{"formula": "BiOS", "sg": "I4/mmm", "xc": "r2SCAN+rVV10 shifted to the HSE06 gap", "refractive index at long wavelengths": 2.86, "electronic permittivity": 8.18, "refractive index at 589 nm": 3.44, "birefringence at long wavelengths": 0.107, "birefringence at 589 nm": 0.540, "onset of direct absorption at 1 per μm [eV]": 1.98}
{"formula": "C8H9NO", "sg": "P-1", "xc": "r2SCAN+rVV10 shifted to the HSE06 gap", "refractive index at long wavelengths": 1.77, "electronic permittivity": 3.15, "refractive index at 589 nm": 1.83, "birefringence at long wavelengths": 0.494, "birefringence at 589 nm": 0.568, "Abbe number": 20}
{"formula": "CsKZn2Sb2", "sg": "P-3m1", "xc": "r2SCAN+rVV10 shifted to the HSE06 gap", "refractive index at long wavelengths": 2.97, "electronic permittivity": 8.85, "refractive index at 589 nm": 3.69, "birefringence at long wavelengths": 0.971, "birefringence at 589 nm": 1.503, "onset of direct absorption at 1 per μm [eV]": 1.33}
{"formula": "Rb2Ce2MgS6", "sg": "C2/m", "xc": "r2SCAN+rVV10 shifted to the HSE06 gap", "refractive index at long wavelengths": 2.24, "electronic permittivity": 5.02, "refractive index at 589 nm": 2.47, "birefringence at long wavelengths": 0.244, "birefringence at 589 nm": 0.390, "onset of direct absorption at 1 per μm [eV]": 2.65}
{"formula": "α-F4PbSn", "xc": "r2SCAN+rVV10 shifted to the HSE06 gap", "refractive index at long wavelengths": 1.93, "electronic permittivity": 3.71, "refractive index at 589 nm": 1.99, "birefringence at long wavelengths": 0.076, "birefringence at 589 nm": 0.094, "Abbe number": 21}
{"formula": "CuGaNbRh", "sg": "F-43m", "xc": "r2SCAN shifted to the HSE06 gap", "refractive index at long wavelengths": 5.31, "electronic permittivity": 28.2, "refractive index at 589 nm": 5.37, "onset of direct absorption at 1 per μm [eV]": 1.31, "calculated onset above band gap [eV]": 0.79, "onset of direct absorption at 10 per μm [eV]": 1.32}
{"formula": "BiLuO3", "sg": "C2/c", "xc": "r2SCAN shifted to the HSE06 gap", "refractive index at long wavelengths": 2.14, "electronic permittivity": 4.59, "refractive index at 589 nm": 2.20, "birefringence at long wavelengths": 0.051, "birefringence at 589 nm": 0.061, "Abbe number": 26}
{"formula": "BeS2Zn", "sg": "Pna21", "xc": "r2SCAN shifted to the HSE06 gap", "refractive index at long wavelengths": 2.26, "electronic permittivity": 5.10, "refractive index at 589 nm": 2.33, "birefringence at long wavelengths": 0.028, "birefringence at 589 nm": 0.032, "Abbe number": 27}
{"formula": "CH6GeI3N3", "sg": "P21/c", "xc": "r2SCAN+rVV10 shifted to the HSE06 gap", "refractive index at long wavelengths": 2.12, "electronic permittivity": 4.48, "refractive index at 589 nm": 2.24, "birefringence at long wavelengths": 0.029, "birefringence at 589 nm": 0.043, "Abbe number": 12}
{"formula": "C14H20N2O3S", "sg": "P-1", "xc": "r2SCAN+rVV10 shifted to the HSE06 gap", "refractive index at long wavelengths": 1.68, "electronic permittivity": 2.83, "refractive index at 589 nm": 1.71, "birefringence at long wavelengths": 0.198, "birefringence at 589 nm": 0.229, "Abbe number": 30}
{"formula": "C8H12MgN2O8", "sg": "P21/c", "xc": "r2SCAN+rVV10 shifted to the HSE06 gap", "refractive index at long wavelengths": 1.66, "electronic permittivity": 2.74, "refractive index at 589 nm": 1.67, "birefringence at long wavelengths": 0.190, "birefringence at 589 nm": 0.202, "Abbe number": 51}
{"formula": "F8SnY2", "sg": "C2/m", "xc": "r2SCAN shifted to the HSE06 gap", "refractive index at long wavelengths": 1.70, "electronic permittivity": 2.90, "refractive index at 589 nm": 1.73, "birefringence at long wavelengths": 0.031, "birefringence at 589 nm": 0.031, "Abbe number": 39}
{"formula": "CrUF6", "sg": "C2/m", "xc": "r2SCAN+U shifted to the HSE06 gap", "refractive index at long wavelengths": 1.68, "electronic permittivity": 2.81, "refractive index at 589 nm": 2.06, "birefringence at long wavelengths": 0.489, "birefringence at 589 nm": 1.292, "onset of direct absorption at 1 per μm [eV]": 2.39}
{"formula": "BaS3Sn2", "sg": "Pm", "xc": "r2SCAN+rVV10 shifted to the HSE06 gap", "refractive index at long wavelengths": 3.04, "electronic permittivity": 9.23, "refractive index at 589 nm": 3.67, "birefringence at long wavelengths": 0.287, "birefringence at 589 nm": 0.957, "onset of direct absorption at 1 per μm [eV]": 1.36}
{"formula": "K2NiO2", "sg": "I4/mmm", "xc": "r2SCAN+U shifted to the HSE06 gap", "refractive index at long wavelengths": 1.73, "electronic permittivity": 2.98, "refractive index at 589 nm": 1.77, "birefringence at long wavelengths": 0.298, "birefringence at 589 nm": 0.354, "Abbe number": 20}
{"formula": "Pd3Rb2Se4", "sg": "Fmmm", "xc": "r2SCAN+rVV10 shifted to the HSE06 gap", "refractive index at long wavelengths": 2.74, "electronic permittivity": 7.52, "refractive index at 589 nm": 3.44, "birefringence at long wavelengths": 0.172, "birefringence at 589 nm": 0.817, "onset of direct absorption at 1 per μm [eV]": 1.82}
{"formula": "TlCu2TcCl8", "sg": "P-1", "xc": "r2SCAN+rVV10 shifted to the HSE06 gap", "refractive index at long wavelengths": 2.40, "electronic permittivity": 5.74, "refractive index at 589 nm": 2.38, "birefringence at long wavelengths": 0.472, "birefringence at 589 nm": 0.441, "onset of direct absorption at 1 per μm [eV]": 0.98}
{"formula": "AcCe2Rb3Te6", "sg": "C2/m", "xc": "r2SCAN+rVV10 shifted to the HSE06 gap", "refractive index at long wavelengths": 2.20, "electronic permittivity": 4.82, "refractive index at 589 nm": 2.30, "birefringence at long wavelengths": 0.107, "birefringence at 589 nm": 0.138, "onset of direct absorption at 1 per μm [eV]": 3.66}
{"formula": "Co3O8V2", "sg": "Cmc21", "xc": "r2SCAN+U shifted to the HSE06 gap", "refractive index at long wavelengths": 2.26, "electronic permittivity": 5.13, "refractive index at 589 nm": 2.38, "birefringence at long wavelengths": 0.021, "birefringence at 589 nm": 0.019, "Abbe number": 14}
{"formula": "SrSnF6", "sg": "R-3", "xc": "r2SCAN shifted to the HSE06 gap", "refractive index at long wavelengths": 1.50, "electronic permittivity": 2.26, "refractive index at 589 nm": 1.51, "birefringence at long wavelengths": 0.030, "birefringence at 589 nm": 0.031, "Abbe number": 92}
{"formula": "I4LiMnTl", "sg": "I-4", "xc": "r2SCAN+U+rVV10 shifted to the HSE06 gap", "refractive index at long wavelengths": 2.05, "electronic permittivity": 4.22, "refractive index at 589 nm": 2.14, "birefringence at long wavelengths": 0.102, "birefringence at 589 nm": 0.115, "Abbe number": 17}
{"formula": "Cl7In3Se", "sg": "P3m1", "xc": "r2SCAN+rVV10 shifted to the HSE06 gap", "refractive index at long wavelengths": 1.96, "electronic permittivity": 3.83, "refractive index at 589 nm": 2.02, "birefringence at long wavelengths": 0.032, "birefringence at 589 nm": 0.034, "Abbe number": 22}
{"formula": "Mo2Te6W", "sg": "P3m1", "xc": "r2SCAN+rVV10 shifted to the HSE06 gap", "refractive index at long wavelengths": 3.76, "electronic permittivity": 14.1, "refractive index at 589 nm": 4.59, "birefringence at long wavelengths": 0.820, "birefringence at 589 nm": 1.198, "onset of direct absorption at 1 per μm [eV]": 1.43}
{"formula": "AlNbO12P2S", "sg": "Cc", "xc": "r2SCAN shifted to the HSE06 gap", "refractive index at long wavelengths": 1.72, "electronic permittivity": 2.95, "refractive index at 589 nm": 1.75, "birefringence at long wavelengths": 0.049, "birefringence at 589 nm": 0.058, "Abbe number": 28}